wurtzite GaN, hydrogen–iron complex (H_i–Fe_Ga), charge +1, spin 5/2, about C3v symmetry | HSE06 | total spin population on the Fe atoms: 3.99 electrons | total spin population on the Ga atoms: 0.09 electrons | total spin population on the H atoms: 0.03 electrons | total spin population on the N atoms: 0.88 electrons